{"formula": "IrB₃", "sg": "P6̄m2", "xc": "r2SCAN meta-GGA", "Ir 5d PDOS at EF (states/eV/Ir atom)": 0.89, "B 2p PDOS at EF (states/eV/B atom)": 0.15}
{"formula": "Ru₅PdGa₆", "sg": "Immm", "xc": "r2SCAN meta-GGA", "Ru 4d PDOS at EF (states/eV/Ru atom)": 0.86, "Pd 4d PDOS at EF (states/eV/Pd atom)": 0.17, "Ga 4s PDOS at EF (states/eV/Ga atom)": 0.009, "Ga 4p PDOS at EF (states/eV/Ga atom)": 0.11}
{"formula": "Sc₃TiCu₂", "sg": "P4mm", "xc": "r2SCAN meta-GGA", "Sc 3d PDOS at EF (states/eV/Sc atom)": 0.89, "Ti 3d PDOS at EF (states/eV/Ti atom)": 0.81, "Cu 3d PDOS at EF (states/eV/Cu atom)": 0.11}
{"formula": "ZrTi2Bi", "sg": "Cmcm", "xc": "r2SCAN meta-GGA", "Zr 4d PDOS at EF (states/eV/Zr atom)": 0.86, "Ti 3d PDOS at EF (states/eV/Ti atom)": 0.49, "Bi 6s PDOS at EF (states/eV/Bi atom)": 0.003, "Bi 6p PDOS at EF (states/eV/Bi atom)": 0.066}